Computed values

* La₂Pd₂S₅ (I4/m, No. 87): r2SCAN+rVV10 density 5.33 g/cm³, energy above competing phases 106 meV/atom, cohesive energy 5.16 eV/atom